First-principles data

Q: What does r2SCAN+rVV10 give for a loss peak (mostly the O-H stretch of OH bonded to Hf and Si) in the infrared difference spectrum (after less before, reacting groups only, field normal to the surface, 20 cm-1 line width) of the step Hf-O-H* + Ti(OMe)4 → Hf-O-Ti(OMe)3* + MeOH (earlier: HfCl4 binds at O-H and loses Cl as HCl, then H2O replaces the grafted group's Cl with OH, releasing HCl (three times)) on α-cristobalite SiO2(101) with 4.9 single silanols per nm² (1.6 nm² cell) (remark: not checked against measurements; the product may have lower forms)?
A: The IIR lost per cell (one line of equal height) is 14 km/mol.